Crystal, Case, Method, Remark, "E(+1/0) − EV, with EV of amorphous InGaZn₄O₇ [eV]"
N on O's site near the interface of amorphous Al2O3 on amorphous InGaZn4O7, "0.0 Å into the amorphous Al2O3 from interface 1, at a site bonded to 2 Al + 2 Zn", r2SCAN, one site in one model; a metastable level in HSE06; the glass itself may hold the carrier; not converged with the cell's size; the same calculation in HSE06 missed its lab check, 0.75